First-principles data

Compound & Space group & Theory & Net moment [μB per atom] \\
\hline
B20 chromium monosilicide & - & PBEsol & 0.00 \\
Sc$_2$Co & I4/mcm, #140 & r²SCAN+rVV10 & 0.00 \\